GdCuSTe in R-3m, +1% uniaxial strain along [0001], other dimensions held | GGA-PBEsol | net spin moment: 1.8 μB per atom
MgPtF6 in P-31c | HSE (remark: doubtful) | orientationally averaged effective hole mass (harmonic average): 4.433 mₑ
BaCdTiSe4 in P21/m, +1% biaxial strain in the (100) plane | GGA-PBEsol (remark: doubtful) | conduction-band effective mass: 1.44 mₑ
hexagonal Ni2SnSb in P-6m2, No. 187, +2.25% equibiaxial strain in (11-20) | MS1 | DOS near EF (about ±0.2 eV): 0.491 states/eV per atom | Fermi velocity averaged over the Fermi surface: 6.548 10⁵ m/s | E(ε) − E(0): 9.533 meV/atom | mean in-plane stress (negative in compression): 3.890 GPa